{"compound": "pristine palladium (111) substrate", "system": "surface Pd atom (bonded to H and 9 Pd; level with the adsorbate-free surface's top heavy atom; one of 3 alike) beside reacted SiHMe3 (split into C3H9Si (on Pd) and H (on Pd)), 0.95 nm⁻² coverage", "method": "RPBE ΔSCF on r²SCAN+rVV10 geometries", "remark": "its lab check passed, but had no case like this; other products may be lower", "binding energy of the Pd 3d5/2 photoemission line (zero at the Fermi level, calibrated using one measured line) [eV]": 335.05, "Pd 3d5/2 chemical shift referenced to the substrate's own Pd 3d5/2 line [eV]": -0.03}